orthorhombic RhPt2 [Immm] by DFT (r2SCAN) -> magnitude of ms(Rh) with SOC 0.96 μB, magnitude of ms(Pt) with SOC 0.37 μB, spin contribution to the total magnetic moment with SOC 1.64 μB per formula unit